With HSE06 ΔSCF on r²SCAN+rVV10 geometries, we obtain for a C atom (in C2F3O2; bonded to 2 O and C, and to Si of the surface) of reacted CF3COOH (split into C2F3O2 (on Si) and H (on Si)) on clean Si(100)-p(2×2) surface with asymmetric dimers (coverage = 0.85/nm2) (remark: other products may be lower) a core-level C 1s binding energy (from the vacuum level of the adsorbate-free surface, calibrated to one measured line) of 292.18 eV.
With HSE06 ΔSCF on r²SCAN+rVV10 geometries, we obtain for a C atom (bonded to H, 2 C and Sn) of gaseous tris(dimethylamido)(isopropyl)tin (Sn(iPr)(NMe2)3) (isolated molecule) a core-level C 1s binding energy (from the vacuum level, calibrated to one measured line) of 290.03 eV and a core-level C 1s binding-energy shift (relative to C bonded to 4 H in gaseous CH4) of -0.81 eV.
Calculations on a C atom (bonded to 3 H and S) of intact adsorbed MeSO3H on uncovered (111) face of copper (coverage = 1.14/nm2) with r²SCAN ΔSCF on r²SCAN+rVV10 geometries (remark: its lab check passed, but had no case like this) yield a core-level C 1s binding energy (from the Fermi level, calibrated to one measured line) of 285.68 eV.
Calculations on a C atom (in C5H7CuO2; bonded to 3 H and C; C-C 1.51 Å) of the adsorbed product of the step Cu(acac)2 → Cu(acac)* + acac* on uncovered (0001) face of ruthenium (coverage = 0.99/nm2) with r²SCAN ΔSCF on r²SCAN+rVV10 geometries (remark: its lab check passed, but had no case like this; the product may have lower forms) yield a core-level C 1s binding energy (from the Fermi level, calibrated to one measured line) of 284.88 eV.
Calculations on a C atom (in CH3; bonded to 3 H, and to In of the surface) of reacted ZnMe2 (split into CH3Zn (on O) and CH3 (on In)) on bare a-InGaZnO₄ (coverage = 0.86/nm2) with HSE06 ΔSCF on r²SCAN+rVV10 geometries (remark: its lab check passed, but had no case like this; one small patch, and a learned potential made the glass; other products may be lower) yield a core-level C 1s binding energy (from the vacuum level of the adsorbate-free surface, calibrated to one measured line) of 289.69 eV.
With PBEsol ΔSCF on r²SCAN+rVV10 geometries, we obtain for a C atom (in C8H18N2W; bonded to N and 3 C; one of 2 alike) of the adsorbed product of the step O-H* + O-W(NtBu)2(NMe2)* → (O)2W(NtBu)2* + HNMe2 (earlier: W(NtBu)2(NMe2)2 binds at O-H and loses NMe2 as HNMe2) on amorphous SiO₂ surface with OH at an areal density of 4.1 nm⁻² (coverage = 0.69/nm2) (remark: its lab check passed, but had no case like this; one small patch, and a learned potential made the glass; the surface is metastable, as it has a lower form; the product may have lower forms) a core-level C 1s binding energy (from the vacuum level of the adsorbate-free surface, calibrated to one measured line) of 291.10 eV.
Calculations on a C atom (bonded to 3 H and C; one of 2 alike) of intact adsorbed acetone on clean TiN(100) (coverage = 0.86/nm2) with RPBE ΔSCF on r²SCAN+rVV10 geometries (remark: its lab check passed, but had no case like this; the hole is probably overscreened in this small cell) yield a core-level C 1s binding energy (from the Fermi level, calibrated to one measured line) of 284.90 eV.
Calculations on a C atom (bonded to 3 H and S) of intact adsorbed MeSH on uncovered (111) face of iridium (coverage = 0.98/nm2) with r²SCAN ΔSCF on r²SCAN+rVV10 geometries (remark: its lab check passed, but had no case like this) yield a core-level C 1s binding energy (from the Fermi level, calibrated to one measured line) of 284.82 eV.
With HSE06 ΔSCF on r²SCAN+rVV10 geometries, we obtain for a C atom (in C5HF6O2; bonded to H and 2 C) of reacted hexafluoroacetylacetone (enol) (split into C5HF6O2 (on Hf) and H (on O)) on hydroxylated (1̄11) face of monoclinic-phase HfO₂ bearing 2.3 terminal and 2.3 bridging OH groups per square nanometer (coverage = 0.76/nm2) (remark: its lab check passed, but had no case like this; other products may be lower) a core-level C 1s binding energy (from the vacuum level of the adsorbate-free surface, calibrated to one measured line) of 290.15 eV.
Calculations on a C atom (bonded to 3 H and C; one of 5 alike) of gaseous trimethoxo(pentamethylcyclopentadienyl)titanium (Ti(C5Me5)(OMe)3) (molecule in isolation) with r²SCAN ΔSCF on r²SCAN+rVV10 geometries yield a core-level C 1s binding energy (from the vacuum level, calibrated to one measured line) of 290.37 eV, a core-level C 1s binding-energy shift (relative to C bonded to 4 H in gaseous CH4) of -0.48 eV, an initial-state part of the C 1s shift (relative to C bonded to 4 H in gaseous CH4) of 0.48 eV and a final-state (screening) part of the C 1s shift (relative to C bonded to 4 H in gaseous CH4) of -0.96 eV.
Calculations on a C atom (in C6H6, which has no bond to the surface; bonded to H and 2 C; one of 6 alike) of reacted Mo(C6H6)2 (split into C6H6Mo (on Mo and O) and C6H6 (with no bond to the surface)) on O(2×1)/Mo(110) with threefold-hollow adsorption at θ_O = 0.5 (coverage = 0.89/nm2) with r²SCAN ΔSCF on r²SCAN+rVV10 geometries (remark: its lab check passed, but had no case like this; other products may be lower; a charge-transfer final state, so the main line may lie higher) yield a core-level C 1s binding energy (from the Fermi level, calibrated to one measured line) of 284.45 eV.
With PBEsol ΔSCF on r²SCAN+rVV10 geometries, we obtain for a C atom (bonded to 3 F and C) of intact adsorbed CF3COOH on clean α-Al₂O₃(0001) (coverage = 0.73/nm2) (remark: its lab check passed, but had no case like this; at best metastable, as a reacted form is lower; a bond of the surface opens; less sure, as electrons probably drifted into a level that the hole pulls down) a core-level C 1s binding energy (from the vacuum level of the adsorbate-free surface, calibrated to one measured line) of 297.31 eV.